Simulation summary

Task: estimate the HSE06 on r²SCAN geometries result for a Zn atom (bonded to 4 O; 3.60 Å from the defect) at an O vacancy (charge 0; the missing O was bonded to 1 In and 2 Ga; nearest metals Ga at 1.6 Å, Ga at 1.8 Å, In at 2.3 Å, Zn at 2.9 Å and Zn at 3.0 Å) in amorphous InGaZnO4 (a-InGaZnO4) (remark: such values missed their lab check; a learned potential made the glass).
Answer: nuclear quadrupole coupling constant C_Q of ⁶⁷Zn 22.5 MHz

Q: What does r²SCAN+rVV10 give for a Mg atom (bonded to 4 C, and to 2 Ru of the surface) of intact adsorbed MgCp2 on bare, unpassivated (110) RuAl (adsorbed at an areal density of 1.00/nm²) (remark: partly dissociated, with a bond stretched by over 18%; at best metastable, as a reacted form is lower)?
A: The minimum Mg–C bond length is 2.40 Å, the longest Mg-C bond distance is 2.42 Å, the length of the Mg-Ru bond to the substrate is 2.71 Å and the height along the surface normal, measured from the adsorbate-free slab's topmost heavy atom is 2.4 Å.

Task: estimate the HSE06-D3(BJ)//r²SCAN+rVV10 result for the etch step (*Si)GeH3 + H2O(g) → *SiH + GeH3(OH)(g) (H2O breaking the last Ge-Si back bond) on Si(111), with one H on each top Si atom (1.15 nm² cell) (remark: its k-points omit Γ, so the gap may be too wide).
Answer: lowest unoccupied energy level of the slab relative to vacuum after the reaction step and removal of any gaseous product -3.45 eV

Task: estimate the RPBE result for Cu (space group Fm-3m) (in tension along [111], other stresses relaxed) (remark: the same calculation in r2SCAN missed its lab check; in r2SCAN an instability sets in before the peak).
Answer: ideal tensile strength (first maximum of the true stress) 18.7 GPa

Task: estimate the LC-ωPBE-D3(BJ)/SMD//B3LYP-D4 with no outer waters result for the aqueous conversion of [Ni(C4H13N3)(H2O)3]²⁺ (octahedral, triplet, ligand bound by 3 amine N) to [Ni(C4H13N3)(H2O)2]²⁺ (square pyramidal, triplet, ligand bound by 3 amine N) (balanced by liquid water; ligand, in any protonation state: diethylenetriamine) (remark: not checked against measurements).
Answer: ΔG° at 25 °C 8.2 kJ/mol

Q: What does HSE06 on r²SCAN geometries give for an O atom (neighbours Zn at 2.04 Å (which has 4 O), In at 2.21 Å (5 O), In at 2.26 Å (5 O), In at 2.34 Å (6 O); 3.02 Å from the defect) at an O vacancy (charge +1; the missing O was bonded to 2 In and 3 Zn; nearest metals Zn at 1.9 Å, In at 2.2 Å, Zn at 2.4 Å, Zn at 2.6 Å and In at 2.6 Å) in amorphous In-Zn oxide (In:Zn = 1:1) (remark: not checked against measurements; a learned potential made the glass; it may ionize in a larger cell; this form is never the stable one in HSE06)?
A: The ¹⁷O isotropic hyperfine coupling constant is -51.1 MHz, the smallest-magnitude principal value of the ¹⁷O hyperfine tensor is -42.2 MHz, the principal ¹⁷O hyperfine coupling constant of intermediate magnitude is -42.3 MHz and the ¹⁷O hyperfine tensor eigenvalue of greatest magnitude is -68.6 MHz.

Q: What does a collision-limit estimate on r²SCAN-D4//PBE0-D3(BJ) with Lindemann falloff give for the gas-phase reaction Sc(Me-amd)3 → Sc(CH3NC(CH3)NCH2)(Me-amd)2 + H (Me-amd: N,N'-dimethylacetamidinate) (remark: not checked against measurements)?
A: The lg(k_upper / s⁻¹) at 300 °C, 100 Pa of N2 is -14.3.

Q: What does r²SCAN ΔSCF on r²SCAN+rVV10 geometries give for a C atom (in CH3; bonded to 3 H, and to Al of the surface) of reacted SiMe3(OH) (split into C2H7OSi (on Al and O) and CH3 (on Al)) on clean (0001)-oriented α-Al2O3 surface (adsorbed at an areal density of 0.73/nm²) (remark: its lab check passed, but had no case like this; other products may be lower)?
A: The binding energy Eb of the carbon 1s level with respect to the vacuum level of the surface without adsorbates (calibrated to one measured line) is 288.14 eV.

Task: estimate the r2SCAN meta-GGA result for a Zn atom (bonded to 3 O; to 4 O without the defect; 1.82 Å from the defect) at an O vacancy (charge 0; the missing O was bonded to 4 Zn; nearest metals Zn at 1.7 Å, Zn at 1.8 Å, Zn at 2.0 Å, Zn at 2.1 Å and Zn at 2.8 Å) in In-Ga-Zn oxide (amorphous, 1:1:4 metal atomic ratio) (remark: not checked against measurements; a learned potential made the glass; with the core hole its sign may differ).
Answer: Zn 1s BE shift (initial state only) vs. mean Zn BE of the defect-free film 0.75 eV and Zn 1s BE shift (initial state only, same atom, defective minus pristine) 0.73 eV

Task: estimate the transition-state theory on HSE06-D3(BJ)//r²SCAN+rVV10 result for the reaction O-H* + MoO2Cl2 → O-MoO2Cl* + HCl at a full inhibitor layer of (3-aminopropyl)triethoxysilane (bound by APTES + H* → SiC7H18NO2* + C2H6O; 1.4 per nm²), less one molecule per cell, on amorphous SiO2 with 4.1×10¹⁴ OH/cm² (10 Pa gas pressure, 1.45 nm² cell) (remark: not checked against measurements; one patch of a glass that a learned potential made; the slab has a lower form; with estimated vibrations).
Answer: Arrhenius activation energy for reaction from the adsorbed state (400 °C) 1.27 eV, log10(k/s⁻¹) from the adsorbed state at 400 °C 3.7, log10 of the reverse rate constant in s⁻¹ at 400 °C 7.9 and log10 of the reactive uptake coefficient at 400 °C -5.5

Q: What does HISS give for F_O in amorphous In-Zn oxide (In:Zn = 5:1) (on a threefold O site with In neighbors at 2.10, 2.11 and 2.15 Å in the pristine host, Fermi energy at the conduction band edge, with respect to ½F2 and ½O2) (remark: a learned potential made the glass; not checked against measurements; one site in one model; may include the glass's own relaxation)?
A: The ΔEf (charge +1) is -1.29 eV.

Task: estimate the HSE06 on HSE06+D3(BJ) geometries result for an O atom (bonded to 3 Al at 1.76 to 1.83 Å; 5.9 Å into the amorphous Al2O3 from the interface) in a stack of amorphous Al2O3 on monolayer WSe2 (remark: one small model of the interface).
Answer: ground-state O partial charge from intrinsic atomic orbitals -0.89 e